First-principles data

With rVV10, we obtain for Ga2Te4S (No. 12) a G_VRH of 13.42 GPa, a VRH Young's modulus of 33.91 GPa, a Γ-point frequency of the computational cell's topmost phonon branch of 234.1 cm⁻¹ and a Voigt-Reuss-Hill Poisson ratio ν_VRH of 0.263.
Calculations on Sr2MgIn3 (No. 8) with MACE-MPA-0 (machine-learned potential) yield a G_VRH of 18.62 GPa, a VRH Young's modulus of 46.09 GPa, a Voigt-Reuss-Hill Poisson ratio ν_VRH of 0.237, a longitudinal sound speed in the polycrystalline material of 3.300 km/s, a speed of sound (shear waves, polycrystal) of 1.937 km/s and a θ_D from elastic constants of 205.0 K.
With DFT-PBEsol, we obtain for In4Sb3P (P-43m) a G_VRH of 21.19 GPa, a VRH Young's modulus of 55.29 GPa, a Γ-point frequency of the computational cell's topmost phonon branch of 273.8 cm⁻¹, a ΔE_mix vs. F-43m InP and F-43m InSb of 33.18 meV per atom, a Voigt-Reuss-Hill Poisson ratio ν_VRH of 0.305 and a H_V (empirical estimate) of 3.199 GPa.
With PET-MAD-S 1.6 (machine-learned potential), we obtain for Zr4Ga2CN (No. 164) a G_VRH of 95.76 GPa, a VRH Young's modulus of 230.5 GPa, a c11 of 256.2 GPa, a c12 of 71.08 GPa, a c13 of 67.11 GPa and a c33 of 243.1 GPa.
With PET-OMat-S (machine-learned potential), we obtain for Zr5Cr (P4/mmm) a G_VRH of 17.77 GPa, a VRH Young's modulus of 49.94 GPa, a c11 of 132.5 GPa, a c12 of 66.79 GPa, a c13 of 70.02 GPa and a c33 of 115.8 GPa.
Calculations on Ga7P4Sb3 (No. 160) with DFT-PBEsol yield a G_VRH of 39.67 GPa, a VRH Young's modulus of 99.10 GPa, a c11 of 123.6 GPa, a c12 of 38.42 GPa, a c13 of 32.31 GPa and a c33 of 139.2 GPa.
Calculations on CdSnTeO6 (No. 149) with DFT-PBEsol yield a G_VRH of 46.76 GPa, a VRH Young's modulus of 123.9 GPa, a c11 of 253.1 GPa, a c12 of 131.8 GPa and a c13 of 67.60 GPa.
With PET-MAD-S 1.6 (machine-learned potential), we obtain for SrCa3Zn2 (No. 99) a G_VRH of 17.05 GPa, a VRH Young's modulus of 41.14 GPa, a c11 of 47.95 GPa, a c12 of 8.90 GPa, a c13 of 14.07 GPa and a c33 of 40.12 GPa.
Calculations on In2Al3As3P2 (No. 44) with PET-OMat-S (machine-learned potential) yield a G_VRH of 35.23 GPa, a VRH Young's modulus of 89.15 GPa, a Voigt-Reuss-Hill Poisson ratio ν_VRH of 0.265, a H_V (empirical estimate) of 5.319 GPa, a longitudinal sound speed in the polycrystalline material of 5.231 km/s and a speed of sound (shear waves, polycrystal) of 2.956 km/s.
Calculations on Sc2CuGa3 (No. 156) with MACE-MPA-0 (machine-learned potential) yield a G_VRH of 58.57 GPa, a VRH Young's modulus of 141.1 GPa, a c11 of 176.5 GPa, a c12 of 51.31 GPa, a c13 of 44.54 GPa and a c33 of 105.1 GPa.
With MACE-MPA-0 (machine-learned potential), we obtain for Ag4Zn2Al (No. 139) (remark: doubtful: it relaxed to a cell whose proportions differ from the given one's by over 8%) a G_VRH of 20.45 GPa, a VRH Young's modulus of 56.30 GPa, a c11 of 87.78 GPa, a c12 of 65.36 GPa, a c13 of 73.70 GPa and a c33 of 84.71 GPa.
With PET-OMAD-S (machine-learned potential), we obtain for BeCuP (No. 166) a G_VRH of 42.74 GPa, a VRH Young's modulus of 115.4 GPa, a c11 of 194.8 GPa, a c12 of 108.8 GPa, a c13 of 90.40 GPa and a c33 of 188.9 GPa.
Calculations on BaYLiAg (No. 139) with SevenNet-l3i5 (machine-learned potential) yield a G_VRH of 9.32 GPa, a VRH Young's modulus of 24.81 GPa, a Γ-point frequency of the computational cell's topmost phonon branch of 284.4 cm⁻¹, a ΔE_mix vs. P4/mmm BaYAg2 and P4/mmm BaYLi2 of -58.04 meV per atom, a Voigt-Reuss-Hill Poisson ratio ν_VRH of 0.331 and a longitudinal sound speed in the polycrystalline material of 2.861 km/s.
With DFT-PBEsol, we obtain for otavite (CdCO3) (pressurized to 6 GPa) a G_VRH of 38.00 GPa, a VRH Young's modulus of 104.0 GPa, a c11 of 235.6 GPa, a c12 of 134.3 GPa and a c13 of 108.3 GPa.
Calculations on Sr2SH2 (No. 139) with DFT-PBEsol yield a G_VRH of 23.69 GPa, a VRH Young's modulus of 60.92 GPa, a c11 of 112.5 GPa, a c12 of 11.72 GPa and a c13 of 21.88 GPa.
Calculations on Ga4In2As5Sb (No. 156) with PET-MAD-S 1.6 (machine-learned potential) yield a G_VRH of 31.19 GPa, a VRH Young's modulus of 79.16 GPa, a c11 of 99.38 GPa, a c12 of 38.53 GPa, a c13 of 27.43 GPa and a c33 of 129.7 GPa.
With PET-MAD-S 1.6+D3(BJ) (machine-learned potential), we obtain for CuC2NH2I (P-1) a G_VRH of 8.23 GPa, a VRH Young's modulus of 21.58 GPa, a Γ-point frequency of the computational cell's topmost phonon branch of 3163 cm⁻¹ and a Voigt-Reuss-Hill Poisson ratio ν_VRH of 0.311.
Calculations on SnSi3CGe3 (Pmm2) with GFN1-xTB (tight binding) yield a G_VRH of 36.22 GPa, a VRH Young's modulus of 95.53 GPa, a Voigt-Reuss-Hill Poisson ratio ν_VRH of 0.319, a H_V (empirical estimate) of 5.469 GPa, a longitudinal sound speed in the polycrystalline material of 5.575 km/s and a speed of sound (shear waves, polycrystal) of 2.875 km/s.
Calculations on Sc3Bi2Se (No. 71) with MACE-MPA-0 (machine-learned potential) yield a G_VRH of 38.16 GPa, a VRH Young's modulus of 94.94 GPa, a Voigt-Reuss-Hill Poisson ratio ν_VRH of 0.244, a longitudinal sound speed in the polycrystalline material of 4.015 km/s, a speed of sound (shear waves, polycrystal) of 2.336 km/s and a θ_D from elastic constants of 263.9 K.
With SevenNet-l3i5 (machine-learned potential), we obtain for InLaPt2Al2 (P-3m1) a G_VRH of 23.96 GPa, a VRH Young's modulus of 66.55 GPa, a c11 of 158.9 GPa, a c12 of 104.2 GPa, a c13 of 76.43 GPa and a c33 of 106.3 GPa.
With GFN1-xTB (tight binding), we obtain for Be4Se3O (No. 215) a G_VRH of 65.22 GPa, a VRH Young's modulus of 158.8 GPa, a Γ-point frequency of the computational cell's topmost phonon branch of 652.4 cm⁻¹, a Voigt-Reuss-Hill Poisson ratio ν_VRH of 0.217, a longitudinal sound speed in the polycrystalline material of 6.665 km/s and a speed of sound (shear waves, polycrystal) of 4.006 km/s.
With MACE-MPA-0 (machine-learned potential), we obtain for Ta2NbAl9 (No. 69) a G_VRH of 116.5 GPa, a VRH Young's modulus of 281.8 GPa, a Voigt-Reuss-Hill Poisson ratio ν_VRH of 0.209, a longitudinal sound speed in the polycrystalline material of 7.087 km/s, a speed of sound (shear waves, polycrystal) of 4.300 km/s and a θ_D from elastic constants of 569.6 K.
With SevenNet-l3i5 (machine-learned potential), we obtain for Mg2ZnCdTe4 (Pm) a G_VRH of 12.75 GPa, a VRH Young's modulus of 34.17 GPa, a Γ-point frequency of the computational cell's topmost phonon branch of 238.8 cm⁻¹, a ΔE_mix vs. Pmn21 MgCdTe2 and Pmn21 MgZnTe2 of 3.039 meV per atom, a Voigt-Reuss-Hill Poisson ratio ν_VRH of 0.341 and a longitudinal sound speed in the polycrystalline material of 3.413 km/s.
Calculations on TaNb5As2P4 (No. 1) with PET-MAD-S 1.6 (machine-learned potential) yield a G_VRH of 96.78 GPa, a VRH Young's modulus of 243.2 GPa, a Γ-point frequency of the computational cell's topmost phonon branch of 371.0 cm⁻¹, a ΔE_mix vs. Fdd2 Nb3AsP2 and Fdd2 Ta3AsP2 of -0.250 meV per atom, a Voigt-Reuss-Hill Poisson ratio ν_VRH of 0.256 and a longitudinal sound speed in the polycrystalline material of 6.183 km/s.